GaAs, As_Ga–Mg_Ga complex, charge -1, atom: As with 3 Ga at 2.41 to 2.42 Å and 1 Mg at 2.53 Å, 2.5 Å from the defect; HSE06 ΔSCF on r2SCAN geometries (remark: such values missed their lab check; one k-point can split like atoms by about 0.3 eV); As 3d core-level binding energy shift from the defect-free crystal: -0.64 eV